| Compound | System | Method | Remark | Bader atomic charge q(F) in the core-hole final state, hole charge counted [e] | Adsorbate's uptake of Bader electrons in response to core ionisation (overstates the charge transfer) |
|---|---|---|---|---|---|
| beta-Si3N4 (0001) (clean surface) | F atom (bonded to C; one of 2 alike) of intact adsorbed CHF3, adsorption density 0.67 nm⁻² | r2SCAN on r2SCAN+rVV10 geometries | the surface is metastable, as it has a lower form; at best metastable, as a reacted form is lower; less sure, as electrons probably drifted into a level that the hole pulls down | 0.07 | 0.21 |